Simulation summary

With HSE06-D3(BJ) on r²SCAN+rVV10 geometries, we obtain for parallel-stacked CdI₂-type ZnBr₂-on-ZrSe₂ bilayer, AbC BcA (registry given bottom first, anions in caps, strained to a shared lattice constant a) (remark: not checked against measurements; sensitive to the layer spacing, which this method didn't relax) a ΔE relative to AbC AbC stacking of 16.09 meV per unit cell.